Computed values

* VF2Cl (No. 123), biaxially strained by +1.5% in the (110) plane, cell otherwise fixed: GGA-PBE mean distance to the nearest neighbour 2.076 Å, shortest distance from Cl to its first shell of neighbours 2.424 Å, longest distance from Cl to its first shell of neighbours 2.424 Å
* In6P5As (No. 6), biaxially strained by +3% in the (001) plane, cell otherwise fixed: GGA-PBEsol mean distance to the nearest neighbour 2.587 Å, shortest distance from In to its first shell of neighbours 2.573 Å, longest distance from In to its first shell of neighbours 2.668 Å
* Pt-Cu compound PtCu6 (No. 166), biaxially strained by -3% in the (0001) plane, cell otherwise fixed: r2SCAN meta-GGA mean distance to the nearest neighbour 2.492 Å, shortest distance from Pt to its first shell of neighbours 2.538 Å, longest distance from Pt to its first shell of neighbours 2.660 Å
* L12 MgAg3 (Pm-3m), +1.5% biaxial strain in the (001) plane, other dimensions held: GGA-PBEsol mean distance to the nearest neighbour 2.906 Å, shortest distance from Mg to its first shell of neighbours 2.906 Å, longest distance from Mg to its first shell of neighbours 2.928 Å
* Pd3Ni3GeSi2 (P-6), +2.4% biaxial strain in the (0001) plane, other dimensions held: GGA-PBEsol mean distance to the nearest neighbour 2.406 Å, shortest distance from Si to its first shell of neighbours 2.347 Å, longest distance from Si to its first shell of neighbours 2.516 Å
* HfGe2NbO8 (No. 21), +2.4% [010] uniaxial strain, lateral dimensions fixed: GGA-PBE mean distance to the nearest neighbour 1.991 Å, shortest distance from O to its first shell of neighbours 1.966 Å, longest distance from O to its first shell of neighbours 2.147 Å
* Hg5STe4 (No. 139), cell parameters taken from Sn5STe4: GGA-PBE mean distance to the nearest neighbour 2.922 Å, mean distance from the Hg site to its 6 nearest neighbours 3.160 Å
* SnGeO2, sheet: GGA-PBEsol mean distance to the nearest neighbour 1.988 Å, height between the outermost atoms 2.407 Å, lattice constant a 3.126 Å, lattice constant b 4.457 Å, mean distance from the O site to its first shell of neighbours 2.222 Å
* As2Se3, sheet, +2.4% uniaxial strain in its plane, at right angles to a shortest lattice vector, other dimensions held: GGA-PBE mean distance to the nearest neighbour 2.521 Å, height between the outermost atoms 5.693 Å, shortest distance from Se to its first shell of neighbours 2.426 Å, longest distance from Se to its first shell of neighbours 2.825 Å
* Pd2Ni2GeSi3 (No. 6), strained +1.5% in shear between [010] and [100]: GGA-PBE mean distance to the nearest neighbour 2.358 Å, shortest distance from Pd to its first shell of neighbours 2.403 Å, longest distance from Pd to its first shell of neighbours 2.904 Å
* beta-FeB (Pnma), +2.4% biaxial strain in the (100) plane, other dimensions held: GGA-PBE mean distance to the nearest neighbour 1.992 Å, shortest distance from Fe to its first shell of neighbours 2.162 Å, longest distance from Fe to its first shell of neighbours 2.209 Å
* SnSi3O8 (No. 5), +3% [010] uniaxial strain, lateral dimensions fixed: GGA-PBEsol mean distance to the nearest neighbour 1.651 Å, shortest distance from O to its first shell of neighbours 1.617 Å, longest distance from O to its first shell of neighbours 1.635 Å
* Ni-Ga-Bi compound Ni6GaBi (No. 25), biaxially strained by +4.5% in the (010) plane, cell otherwise fixed: GGA-PBE mean distance to the nearest neighbour 2.568 Å, shortest distance from Ni to its first shell of neighbours 2.486 Å, longest distance from Ni to its first shell of neighbours 2.976 Å
* TaMoSe2Te2 (No. 187), +2.4% [1-100] uniaxial strain, lateral dimensions fixed: rev-vdW-DF2 mean distance to the nearest neighbour 2.673 Å, shortest distance from Mo to its first shell of neighbours 2.727 Å, longest distance from Mo to its first shell of neighbours 2.741 Å
* BiSbTe3, two-dimensional structure, +0.8% in-plane biaxial strain: DFT-LDA mean distance to the nearest neighbour 3.008 Å, height between the outermost atoms 7.357 Å, shortest distance from Te to its first shell of neighbours 2.946 Å, longest distance from Te to its first shell of neighbours 3.188 Å
* magnesium cadmium zinc oxide Mg2CdZnO4 (No. 6), biaxially strained by +1.6% in the (001) plane, cell otherwise fixed: GGA-PBEsol mean distance to the nearest neighbour 2.012 Å, shortest distance from Zn to its first shell of neighbours 1.976 Å, longest distance from Zn to its first shell of neighbours 2.032 Å
* niobium titanium oxide NbTi3O8 (No. 12), biaxially strained by +2.4% in the (100) plane, cell otherwise fixed: r2SCAN meta-GGA mean distance to the nearest neighbour 2.004 Å, shortest distance from Nb to its first shell of neighbours 2.012 Å, longest distance from Nb to its first shell of neighbours 2.037 Å
* Au2BiAsO8 (No. 5), +3% [100] uniaxial strain, lateral dimensions fixed: GGA-PBE mean distance to the nearest neighbour 1.924 Å, shortest distance from As to its first shell of neighbours 1.790 Å, longest distance from As to its first shell of neighbours 1.863 Å
* iridium zinc silicide Ir2ZnSi2 (No. 164), biaxially strained by +1.5% in the (0001) plane, cell otherwise fixed: GGA-PBE mean distance to the nearest neighbour 2.437 Å, shortest distance from Ir to its first shell of neighbours 2.394 Å, longest distance from Ir to its first shell of neighbours 2.609 Å
* Mg3Cd (Pm-3m), +2.4% uniaxial strain along [001], other dimensions held: GGA-PBEsol mean distance to the nearest neighbour 3.114 Å, shortest distance from Mg to its first shell of neighbours 3.114 Å, longest distance from Mg to its first shell of neighbours 3.151 Å
* Mo4S6SeTe (No. 6), strained +0.75% in shear between [010] and [001]: PBE+D3(BJ) mean distance to the nearest neighbour 2.438 Å, shortest distance from Se to its first shell of neighbours 2.521 Å, longest distance from Se to its first shell of neighbours 2.523 Å
* hafnium zirconium selenide Hf2ZrSe6, two-dimensional structure, -3% in-plane biaxial strain: GGA-PBEsol mean distance to the nearest neighbour 2.641 Å, height between the outermost atoms 3.263 Å, shortest distance from Se to its first shell of neighbours 2.639 Å, longest distance from Se to its first shell of neighbours 2.659 Å
* wurtzite CdO, biaxially strained by +3% in the (11-20) plane, cell otherwise fixed: GGA-PBEsol mean distance to the nearest neighbour 2.237 Å, shortest distance from Cd to its first shell of neighbours 2.237 Å, longest distance from Cd to its first shell of neighbours 2.251 Å
* GaAsSe2Te, two-dimensional structure, cell parameters taken from ScAsSe2Te: GGA-PBEsol mean distance to the nearest neighbour 2.679 Å, height between the outermost atoms 6.170 Å, mean distance from the Ga site to its 6 nearest neighbours 2.672 Å
* lithium gallium germanide LiGaGe (No. 186), biaxially strained by +2% in the (0001) plane, cell otherwise fixed: GGA-PBEsol mean distance to the nearest neighbour 2.650 Å, shortest distance from Ga to its first shell of neighbours 2.586 Å, longest distance from Ga to its first shell of neighbours 2.817 Å
* Ga3P2Sb (No. 156), cell parameters taken from Ga3As2Sb: GGA-PBEsol mean distance to the nearest neighbour 2.472 Å, mean distance from the P site to its 4 nearest neighbours 2.469 Å
* La4B2N5 (No. 12), +1.6% [100] uniaxial strain, lateral dimensions fixed: GGA-PBEsol mean distance to the nearest neighbour 1.954 Å, shortest distance from La to its first shell of neighbours 2.449 Å, longest distance from La to its first shell of neighbours 3.013 Å
* ZrSSe, sheet: GGA-PBE mean distance to the nearest neighbour 2.613 Å, height between the outermost atoms 3.028 Å, lattice constant a 3.735 Å, mean distance from the Zr site to its 6 nearest neighbours 2.637 Å
* SiO2 (No. 181), biaxially strained by +4.5% in the (0001) plane, cell otherwise fixed: GGA-PBE mean distance to the nearest neighbour 1.659 Å, shortest distance from O to its first shell of neighbours 1.659 Å, longest distance from O to its first shell of neighbours 1.659 Å
* niobium tungsten rhenium selenide NbW2ReSe8 (No. 156), strained +1.5% in shear between [11-20] and [1-100]: PBE+D3(BJ) mean distance to the nearest neighbour 2.540 Å, shortest distance from Re to its first shell of neighbours 2.504 Å, longest distance from Re to its first shell of neighbours 2.528 Å
* ilmenite NaBiO3 (R-3), +3.6% shear strain between [11-20] and [1-100]: GGA-PBEsol mean distance to the nearest neighbour 2.154 Å, shortest distance from Bi to its first shell of neighbours 2.101 Å, longest distance from Bi to its first shell of neighbours 2.171 Å
* lead tin hafnium oxide Pb2SnHfO6 (No. 123), cell parameters taken from Pb2SnTiO6: DFT-LDA mean distance to the nearest neighbour 2.132 Å, mean distance from the Hf site to its 6 nearest neighbours 1.986 Å